Simulation summary

When a Ti_Ga center in beta-Ga2O3 (C2/m, monoclinic) (charge 0, spin 1/2, on the Ga site with 6 O at a mean 2.00 Å, about Cs symmetry, nucleus: Ga with 4 O at 1.83 to 1.87 Å, 3.32 Å from the atom with the most spin) is calculated with DD-PBE0 on HSE06 geometries, the C_Q(⁶⁹Ga) is 15.8 MHz and the Voronoi atomic spin population ρ is 0.000 electrons.

When P63mc 4H-SiC with 1.56% substitution of Si by Se (7.6×10²⁰ cm⁻³) (periodic supercell, dopant charge state q = 0, k site next to 4 C, undoped r2SCAN cell parameters, site point group 3m, SOC not included) is calculated with TASK on r2SCAN geometries (remark: not checked against measurements; another form is close in energy, and other methods may prefer it), the theoretical average energy of the dopant-induced band in the gap above E_v is 2.06 eV, the theoretical in-gap impurity band minimum (energy above the VBM) is 1.72 eV, the theoretical top of the impurity band in the band gap, measured from the valence band maximum is 2.22 eV, the degree of filling of the impurity band in the forbidden gap is 100 %, the Se character of the in-gap impurity band is 21 % and the in-gap IB weight on the NN atoms of Se is 46 %.

When Ni on La's site in hexagonal La2O3 (P-3m1) (charge 0, spin 3/2, about C3v symmetry, nucleus: Ni with 4 O at 1.86 to 1.94 Å, part of the defect and with the most spin) is calculated with DD-PBE0 on HSE06 geometries (remark: transition-metal guests' couplings missed their lab check; the orbital term is left out, and may be large), the axial nickel-61 hyperfine coupling constant b (convention A∥ = a + 2b) is 20.8 MHz.

When an O atom (bonded to 1 Ga and 2 Zn at 1.85 to 1.99 Å) in In-Ga-Zn oxide (amorphous, 1:1:4 metal atomic ratio) (pristine structure from quench run 6) is calculated with r2SCAN meta-GGA (remark: such values missed their lab check; a learned potential made the glass; the sign means little, as η is near 1), the ¹⁷O C_Q is 3.44 MHz and the quadrupole asymmetry parameter η is 0.95.

When an interfacial O-vacancy–NH complex at the orthorhombic HfO2(100)/amorphous SiO2 interface (offset 0.3 Å from interface no. 1 toward the interior of the orthorhombic HfO2) is calculated with r2SCAN meta-GGA (remark: one site in one model; a metastable level in HSE06; the passivant doesn't stay bonded at the defect; a nearby site is lower; a lower state of another sort isn't counted; includes a wider rearrangement of the stack; its depth differs with its charge; the same calculation in HSE06 missed its lab check), the E(+3/+2) − E_v, orthorhombic HfO2 is 1.39 eV.

We ran harmonic transition-state theory on RPBE//rev-vdW-DF2 on the reaction Ir(MeCp)(chd)* → Ir(MeCp)* + chd* on Ir(111) precovered with 1.2 (MeCp) per nm² (1.61 nm² cell, chd: 1,3-cyclohexadiene) (remark: the path may rise further; any barrier to entering the layer is left out; only an estimate, as no saddle converged; may be too fast, as any rise to the separated fragments isn't counted) and found that its log10 of the reactive sticking coefficient at 300 °C, neglecting site blocking by the layer is -24.1.

When the splitting of surface-bound AlH(CH3)2 into adsorbed Al(CH3)2 and one hydrogen adatom on the aluminum-terminated (100) face of RuAl precovered with 16.7 oxygen atoms per square nanometer (surface cell area 1.07 nm²) is calculated with rev-vdW-DF2 (remark: this method missed its lab check on clean surfaces' barriers; the layer has a lower arrangement that the search missed; the surface itself rearranges; the layer rearranges into a lower form than its reference; only an estimate, as no saddle converged), the TS energy vs. gas-phase reactant is -2.02 eV.

We ran ωB97M-V/C-PCM//B3LYP-D4 on In-N bond breaking by HF2⁻(aq) in InN modeled as an InCl2(H2O)-NHIn(OH)2(H2O) cluster (explicit solvation by 3 further H2O, 1 mol dm⁻³ etchant, mechanism in which the metal first coordinates the new ligand) (remark: this method missed its lab check; includes the metal's uptake of water; the metal may hold too few waters; forms with a further bridge, which can be much lower, were left out) and found that its Gibbs free energy of the reactant complex relative to the separated reactants at 25 °C is -69.6 kJ mol⁻¹, its G(TS1) − G(separated reactants) for In–F formation at 25 °C is -40.1 kJ mol⁻¹, its Gibbs free energy of the intermediate (bond intact, new non-water ligand on the metal) relative to the separated reactants at 25 °C is -89.6 kJ mol⁻¹, its ΔG‡ of the second TS (In–N scission with H transfer, 25 °C) measured from the separated reactants is -30.1 kJ mol⁻¹ and its G(product complex) − G(separated reactants) at 25 °C is -116.5 kJ mol⁻¹.

We ran transition-state theory on rev-vdW-DF2//r2SCAN+rVV10 on the ligand transfer Cl* + Ga(CH3)3 → CH3* + GaCl(CH3)2, which hands CH3 to a top Hf atom (originally bonded to 4 O and 3 Cl) on chlorinated m-HfO2(-111) with 9.2 Cl/nm² (1.31 nm² surface cell) (remark: r2SCAN+rVV10 missed its lab check on barriers; a lower path may exist; includes the strain of a crowded layer; the saddle may be that of another motion) and found that its log10 of the pseudo-first-order rate constant in s⁻¹ per free site, from the gas at 1 Torr and 150 °C is -14.7, its log10 of the pseudo-first-order rate constant in s⁻¹ per free site, from the gas at 1 Torr and 250 °C is -12.2, its log10 of the pseudo-first-order rate constant in s⁻¹ per free site, from the gas at 1 Torr and 350 °C is -10.5, its log10 of the first-order rate constant in s⁻¹ for reaction of the adsorbed reactant at 150 °C is -7.0, its log10 of the first-order rate constant in s⁻¹ for reaction of the adsorbed reactant at 250 °C is -3.7 and its log10 of the first-order rate constant in s⁻¹ for reaction of the adsorbed reactant at 350 °C is -1.5.

When GaAlAs2 (P-4m2) with Be on 6.25% of the Ga sites (6.8×10²⁰ cm⁻³) (ordered alloy, periodic array of neutral dopants, at the undoped r2SCAN lattice, site symmetry -42m) is calculated with r2SCAN meta-GGA (remark: not checked against measurements), the average Be nearest-neighbor distance is 2.305 Å, the Be offset from the regular lattice position is 0.00 Å and the average bond length of the replaced host atom before doping is 2.460 Å.

We ran r2SCAN+rVV10//rev-vdW-DF2 on the reaction Ru(dmbd)(CO)3* + O* → Ru(CH3C(CH)C(CH2)CH3)(CO)3* + OH* on Ru(10-15) (dmbd: 2,3-dimethylbutadiene) (remark: this method puts whole depositions too far uphill) and found that its reaction energy for separately adsorbed reactants and products is -0.28 eV.

We ran r2SCAN meta-GGA on the Al_Mg–F_O pair in rock-salt MgO (ground-state configuration in each charge state) (remark: the pair may not be bound; not checked against measurements) and found that its lowest principal value of the force dipole tensor at defect charge q = +2, Fermi level at the top of the valence band (positive when it dilates the crystal) is 0.8 eV, its elastic dipole P_mid (intermediate eigenvalue, positive for outward expansion of the crystal), charge +2, E_F = VBM is 0.8 eV and its largest principal elastic dipole component, q = +2, Fermi level referenced to and set at the VBM (positive sign for lattice dilation) is 2.7 eV.

We ran optB88-vdW//rev-vdW-DF2 on the reaction CH3CH* → CH3* + CH* on Al/Cu-terminated θ-CuAl2(101) (remark: the same calculation in rev-vdW-DF2 missed its lab check; the surface itself rearranges) and found that its forward activation barrier from the adsorbed reactant is 1.57 eV.

When N-on-O substitution close to the Al2O3/Al0.25Ga0.75N(0001) heterointerface (0.7 Å into the amorphous Al2O3 from interface 1, the Ga face, (0001), of Al0.25Ga0.75N against Al2O3, at a site bonded to 2 Al + 1 Ga, Fermi level at the VBM of Al0.25Ga0.75N, against N2 molecules and O2 molecules) is calculated with r2SCAN meta-GGA (remark: one site in one model; a lower electronic state wasn't relaxed; not checked against measurements), the formation energy for a defect charge of +3 is 4.69 eV.

When the aqueous oxidation of the Si-H bond of Si(CH3)3-H (a cluster model of hydrogen-rich SiC or SiCO) by HO2⁻ (3 further explicit waters, etchant at 1 mol/L, an alternative to the lowest path found, one-step oxidation) is calculated with r2SCAN-D4/SMD//B3LYP-D4 (remark: this method missed its lab check), the effective activation Gibbs energy at 25 °C (maximum rise above the lowest preceding minimum, reactants included) is 73.7 kJ mol⁻¹.

When an O atom (bonded to 2 In and 2 Zn; 2.95 Å from the defect) at an O vacancy holding one H (charge +1; as H on metal; the missing O was bonded to 2 In and 2 Zn; nearest metals Zn at 2.0 Å, Zn at 2.0 Å, In at 2.2 Å, In at 2.9 Å and Zn at 3.2 Å) in amorphous In-Zn oxide (In:Zn = 1:5) is calculated with LAK on r2SCAN geometries (remark: such values missed their lab check; a learned potential made the glass; the sign means little, as η is near 1), the ¹⁷O C_Q is -2.41 MHz.